Simulation summary

Crystal, Space group, Case, Method, Remark, Result, observed
Hg2Mg4Se4TeS, #8, -, HSE12, -, CBM effective mass 0.16 m_0, -
NiRhTa, #194, -, HSE06, -, C44 75.47 GPa; ν (Hill average) 0.341; longitudinal wave velocity of the polycrystalline aggregate 5.326 km s⁻¹; polycrystalline shear wave velocity 2.617 km s⁻¹; θ_D from elastic constants 365.6 K, -
ordered Sc0.5In0.25Al0.25N, #12, -2.4% uniaxial strain parallel to [100], r2SCAN, -, lattice constant a 10.06 Å; unit-cell parameter b 3.168 Å; lattice constant c 5.525 Å; density ρ 5.512 g/cm³; average nearest-neighbor distance 2.160 Å; shortest Sc–neighbor distance in the first coordination shell 2.168 Å, -
KNa3TiS4, P-43m, -, PBEsol, -, E_f -1.2 eV atom⁻¹, -
gamma-InSe, -, +1.12% shear deformation between [1-100] and [11-20], HSE06+D3, -, lowest Γ-point phonon frequency excluding acoustic modes (imaginary reported as negative) 39.58 cm⁻¹, -
RuCuO3, Pmmm, -, PBEsol, -, E_f -0.7 eV atom⁻¹, -
Bi2Ca2Ba, #164, -, PET-OMAD-S (machine-learned potential), doubtful: the cell and its end members may not have kept one structure, "energy of mixing ΔE_mix (reference states: Ba3Bi2 and Ca3Bi2, both in space group P-3m1) -33.16 meV atom⁻¹", -
2H-WSe2, P63/mmc, +1.5% biaxial strain in the (0001) plane, r2SCAN+rVV10, -, lattice constant a 3.349 Å; lattice constant c 13.06 Å; density ρ 8.945 g/cm³; average nearest-neighbor distance 2.541 Å; shortest Se–neighbor distance in the first coordination shell 2.541 Å; d_max from Se to its first coordination shell 2.541 Å, "unstrained WSe2 (2H, P63/mmc): a = 3.286 Å; unstrained WSe2 (P63/mmc): density 9.2 g/cm³"
GeSi7C2, R3m, -2% biaxial strain in the (0001) plane, OFR2, -, mean atomic volume 16 Å³/atom, -
Hf4BN, #65, -, PBEsol, -, longitudinal wave velocity of the polycrystalline aggregate 4.779 km s⁻¹; polycrystalline shear wave velocity 2.601 km s⁻¹; θ_D from elastic constants 341.2 K, -
ordered Na2Se0.75S0.25, #221, -, r2SCAN, -, CBM effective mass 0.28 m_0, -
ordered Ta0.5Nb0.5S0.5Se1.5, #156, -, rVV10, -, E_f -0.9 eV atom⁻¹, -